## rhombohedral MgCdS2 (space group R3m), Mg_i⁰ center, periodic cell with 32 atoms
HSE06 results
calculated largest energy gap near the Fermi level: 1.549 eV
calculated energy gap between occupied and unoccupied states: 0.830 eV

## rhombohedral InGa5Al2As8 (space group R3m)
HSEsol results
calculated largest energy gap near the Fermi level: 0.917 eV
calculated energy gap between occupied and unoccupied states: 0.917 eV

## monoclinic Sc3Cd2InO8 (space group Cm)
PBEsol results
calculated largest energy gap near the Fermi level: 1.778 eV
calculated energy gap between occupied and unoccupied states: 1.778 eV

## orthorhombic Sr3GeO (space group Imma)
HSE06 results
calculated largest energy gap near the Fermi level: 0.644 eV
calculated energy gap between occupied and unoccupied states: 0.644 eV